Simulation summary

zinc-blende cobalt monoxide; r2SCAN meta-GGA; net magnetic moment μ 0.00 μB/atom
Ti2ON2 (space group No. 36); the study of doping limits (r²SCAN+rVV10, against HSE06's band edges); p-type doping limit above the VBM 2.02 eV; n-type doping limit (E_CBM − EF) 0.08 eV
Mn2CoGe (space group No. 44); r2SCAN meta-GGA; minimum anti-site pair energy 0.20 eV
ordered Ba0.5Ca0.5O2 (space group No. 2); r2SCAN meta-GGA; heat of formation -2.05 eV per atom